Calculated properties

Crystal; Symmetry; System; Method; Remark; Result
W5Ge3; P63/mcm; same cell size and shape as Ta5Ge3; PBEsol; -; density of states within about 0.4 eV of the Fermi level 0.767 states/eV per atom
Mg14CuMnO16; P4/mmm; -; PBE; doubtful; "density of states within about 0.4 eV of the Fermi level 0.102 states/eV per atom; spin polarisation near the Fermi level 43.41 %"
WCoNi2Si8; P4mm; -; PBE; -; density of states within about 0.4 eV of the Fermi level 0.300 states/eV per atom
ZrFeH2; Cmcm; -; PBEsol; -; "density of states within about 0.4 eV of the Fermi level 0.487 states/eV per atom; largest spin moment on one atom 1.553 μB"
AlB3As4; Imm2; at 4.5 GPa; GFN1-xTB (tight binding); doubtful: the average over energy may be far from the value at the Fermi level itself, and can even change the other way; density of states within about 0.4 eV of the Fermi level 0.148 states/eV per atom
ReMoO5; Cc; (100) in-plane biaxial strain of -1%; PBE; -; "density of states within about 0.4 eV of the Fermi level 0.366 states/eV per atom; energy relative to the unstrained cell 2.347 meV/atom; mean in-plane stress, positive in tension -2.756 GPa"
Fe13Co3; P4/mmm; -; PBE; -; "density of states within about 0.4 eV of the Fermi level 0.658 states/eV per atom; spin polarisation near the Fermi level -3.96 %; largest spin moment on one atom 2.609 μB"
In3Ga3Sb2As4; Pm; -; MS2; doubtful; density of states within about 0.4 eV of the Fermi level 0.036 states/eV per atom
TaW2MoS8; P-6m2; -; TPSS; -; density of states within about 0.4 eV of the Fermi level 0.172 states/eV per atom
Na9Ga4; Cmcm; (001) in-plane biaxial strain of +2%; PBEsol; doubtful; density of states within about 0.4 eV of the Fermi level 0.409 states/eV per atom
Hf2Ru2AsP; P-6; (0001) in-plane biaxial strain of +1%; LDA; -; "density of states within about 0.4 eV of the Fermi level 0.526 states/eV per atom; energy relative to the unstrained cell 3.158 meV/atom; mean in-plane stress, positive in tension 3.432 GPa"
Ti5HfCN5; Cm; under uniaxial strain of +0.5% in the [100] direction; PBE; -; "density of states within about 0.4 eV of the Fermi level 0.366 states/eV per atom; energy relative to the unstrained cell 0.334 meV/atom; uniaxial stress, positive in tension 2.338 GPa"
Nb5P6; P63/mcm; -; rVV10; -; density of states within about 0.4 eV of the Fermi level 0.521 states/eV per atom
MnTe; Fm-3m; NSP calculation; TPSS; -; density of states within about 0.4 eV of the Fermi level 2.401 states/eV per atom
V3ReS6Se2; P3m1; same cell size and shape as Mo3ReS6Se2; PBE+D3(BJ); -; "density of states within about 0.4 eV of the Fermi level 0.608 states/eV per atom; spin polarisation near the Fermi level -8.12 %; largest spin moment on one atom 0.751 μB"
filled skutterudite LaRu4As12; Im-3; -; PBE; doubtful; density of states within about 0.4 eV of the Fermi level 0.271 states/eV per atom
Hf2MnCo; P4/mmm; P4/mmm-ordered, unlike-pair fraction 33%; r2SCAN; -; density of states within about 0.4 eV of the Fermi level 0.536 states/eV per atom
MoNbN2; P321; -; r2SCAN; -; density of states within about 0.4 eV of the Fermi level 0.496 states/eV per atom
Mo3P; I-42m; +1.6% [100] uniaxial strain, lateral dimensions fixed; PBEsol; -; "density of states within about 0.4 eV of the Fermi level 0.702 states/eV per atom; energy relative to the unstrained cell 4.446 meV/atom; uniaxial stress, positive in tension 6.120 GPa"
Ti2TaCo6Al3; Pmm2; (001) in-plane biaxial strain of +1.5%; optB86b-vdW; -; "density of states within about 0.4 eV of the Fermi level 0.761 states/eV per atom; spin polarisation near the Fermi level 0.31 %; largest spin moment on one atom 0.242 μB"
NbSi6C5Ge2; R3m; -; GFN1-xTB (tight binding); -; density of states within about 0.4 eV of the Fermi level 0.388 states/eV per atom
Hf2Ni3Si4; Cmce; -; PBE; -; density of states within about 0.4 eV of the Fermi level 0.402 states/eV per atom
ThCoSn4; Cmcm; -; r2SCAN; -; density of states within about 0.4 eV of the Fermi level 0.591 states/eV per atom
CoFe2O4; F-43m; -; PBE; -; "density of states within about 0.4 eV of the Fermi level 0.940 states/eV per atom; spin polarisation near the Fermi level -14.90 %; largest spin moment on one atom 3.551 μB"
Mo3ReS8; Pmm2; (010) in-plane biaxial strain of -0.8%; rev-vdW-DF2; -; "density of states within about 0.4 eV of the Fermi level 0.246 states/eV per atom; energy relative to the unstrained cell 1.736 meV/atom; mean in-plane stress, positive in tension -1.851 GPa"
LaNi2Zn; P63/mmc; +3% biaxial strain in the (10-10) plane; PBEsol; -; density of states within about 0.4 eV of the Fermi level 0.694 states/eV per atom
CoAgAl2; P4/mmm; spins ferromagnetic; LDA; -; "density of states within about 0.4 eV of the Fermi level 0.437 states/eV per atom; spin polarisation near the Fermi level -0.27 %; largest spin moment on one atom 0.361 μB"
TaWC2; R-3m; -; RPBE; -; density of states within about 0.4 eV of the Fermi level 0.404 states/eV per atom
Al3B5N8; P3m1; -; PBE+D3(BJ); -; density of states within about 0.4 eV of the Fermi level 0.193 states/eV per atom
CrZn13; C2/m; -; PBEsol; -; density of states within about 0.4 eV of the Fermi level 0.328 states/eV per atom
ReWMo2S8; P-6m2; -; r2SCAN; -; density of states within about 0.4 eV of the Fermi level 0.240 states/eV per atom
W3VS8; P-6m2; -; rev-vdW-DF2; -; "density of states within about 0.4 eV of the Fermi level 0.173 states/eV per atom; spin polarisation near the Fermi level -16.98 %; largest spin moment on one atom 0.625 μB"